Within PBE, rhombohedral AgCrTe2 (#160) (+3% equibiaxial strain in (0001), other strain components zero) is found to have a mean distance to the nearest neighbour of 2.798 Å, a shortest distance from Ag to its first shell of neighbours of 2.768 Å and a longest distance from Ag to its first shell of neighbours of 3.109 Å.
Within PBE, rhombohedral V5C2N3 (#166) (at the lattice parameters of Nb5C2N3) is found to have a mean distance to the nearest neighbour of 2.171 Å and a mean distance from the V site to its 6 nearest neighbours of 2.225 Å.